1. monoclinic As1 Nb3 P5 Ta3 (Cm): PBEsol formation energy -0.99 eV/atom
2. cubic Bi4 Gd1 La3 Pt4 (P4̄3m): SevenNet-0+D3(BJ) (machine-learned potential) formation energy -1.02 eV/atom
3. tetragonal As1 Nb1 (I4₁md): PBE (remark: doubtful: it includes the strain energy of another functional's geometry) formation energy -0.68 eV/atom
4. TiMo (Cmmm): PBE (remark: doubtful: it includes the strain energy of another functional's geometry) formation energy -0.04 eV/atom
5. monoclinic Hf3 S5 Se1 (Cm): r2SCAN+D3(BJ) formation energy -1.83 eV/atom
6. orthorhombic Au1 La2 Pt1 (Amm2): PET-OMat-S (machine-learned potential) formation energy -1.01 eV/atom
7. NaGaGe2O6 (C2/c): MACE-MPA-0 (machine-learned potential) formation energy -1.92 eV/atom
8. WHf2ReSe8 (Pmm2): PBE (remark: doubtful: it includes the strain energy of another functional's geometry) formation energy -0.73 eV/atom
9. monoclinic C3 Hf2 Zr1 (C2/m): PET-OMat-S (machine-learned potential) formation energy -0.97 eV/atom
10. tetragonal Al5 Cu1 Mo1 W1 (P4/mmm): LDA (remark: doubtful: it includes the strain energy of another functional's geometry) formation energy -0.20 eV/atom
11. trigonal Al2 B3 Ga1 N3 P3 (P31m): revPBE formation energy -0.54 eV/atom
12. cubic Br4 Ca4 Si1 (P4̄3m): PBE formation energy -1.32 eV/atom
13. monoclinic As3 Ga2 In1 (Cm): SevenNet-l3i5 (machine-learned potential) formation energy -0.30 eV/atom
14. MoP (P-6m2): r2SCAN (remark: doubtful: it includes the strain energy of another functional's geometry) formation energy -0.70 eV/atom
15. orthorhombic Gd1 Lu1 O3 (Pnma): PBE (remark: doubtful) formation energy -3.43 eV/atom
16. monoclinic Ag1 Br4 Ga1 (C2/m), nanosheet, layer number N = 1: PET-OMat-S+D3(BJ) (machine-learned potential) formation energy -0.77 eV/atom